{"formula": "zincblende CdTe", "sg": "F4̄3m, cubic", "case": "Te vacancy (V_Te), charge 0, atom: Te with 4 Cd at 2.81 to 2.99 Å, 4.5 Å from the defect", "xc": "r²SCAN ΔSCF", "remark": "such values missed their lab check, which had only other elements", "Te 3d core-level shift relative to the perfect crystal [eV]": -0.23, "initial-state component of the tellurium 3d XPS chemical shift, referenced to the defect-free host [eV]": -0.19, "final-state term of the Te 3d CLS (referenced to the defect-free bulk) [eV]": -0.04}